formula	symmetry	case	functional	donor level below the conduction-band bottom [eV]	defect's acceptor level, above the valence-band top [eV]	defect's deepest level, from the nearer band edge [eV]
Cd3Cl8Tl2	R-3m, no. 166	In at the Cd position	r²SCAN+rVV10, against HSE06's band edges	1.78	2.83	1.78